Compound & Case & Functional & Remark & Molecular E_ads, negative for exothermic adsorption [eV] \\
\hline
clean tungsten (110) surface & MoO2Cl2 adsorbed on a full inhibitor layer of (dimethylamino)trimethylsilane (bound by SiMe3(NMe2) → SiC5H14N* + ½ H2; 2.0 per nm²), less one molecule per cell,, 1.48 nm² cell & rev-vdW-DF2//r²SCAN+rVV10 & not checked against measurements; the adsorbed precursor has a lower state, perhaps behind a barrier & -4.60 \\
methylated amorphous SiO2 with 2.8 × 10¹⁴ Si-CH3/cm² and 1.4 × 10¹⁴ OH/cm² (SiOCH model) & bis(ethylcyclopentadienyl)ruthenium adsorbed on a full inhibitor layer of HCOOH (bound by HCOOH + OH* → CHO2* + H2O; 1.4 per nm²), 1.45 nm² cell & optB88-vdW//r²SCAN+rVV10 & not checked against measurements; one patch of a glass that a learned potential made; the slab may have a lower form & -0.91 \\
NH2/NH-terminated amorphous Si3N4 (4.3 NH2/nm², 4.3 NH/nm²) & H2 adsorbed on a full inhibitor layer of benzotriazole (bound by benzotriazole + NH2* → C6H4N3* + NH3; 3.4 per nm²), 1.16 nm² cell & HSE06-D3(BJ)//r²SCAN+rVV10 & r2SCAN+rVV10 missed its lab check on layers' densities and losses; one patch of a glass that a learned potential made; the slab has a lower form & -0.14 \\
clean ruthenium (0001) surface & RuO4 adsorbed on a full inhibitor layer of benzaldehyde (bound by benzaldehyde → C7H5O* + ½ H2; 2.5 per nm²), less one molecule per cell,, 1.57 nm² cell & r²SCAN+rVV10 & not checked against measurements; the adsorbed precursor has a lower state, perhaps behind a barrier & -4.51 \\
bare Cu(111) & methoxo(methyl)bis(methylcyclopentadienyl)hafnium adsorbed on a full inhibitor layer of 3-hexyne (bound by hexyne → C6H9* + ½ H2; 2.7 per nm²), 1.48 nm² cell & rev-vdW-DF2//r²SCAN+rVV10 & not checked against measurements & -0.62 \\
amorphous Al2O3 with 7.2 OH/nm² & Mo(CO)6 adsorbed on a full inhibitor layer of 1,2,4-triazole (bound by triazole + OH* → C2H2N3* + H2O; 2.7 per nm²), 1.11 nm² cell & optB88-vdW//r²SCAN+rVV10 & not checked against measurements; one patch of a glass that a learned potential made; the slab has a lower form & -0.95 \\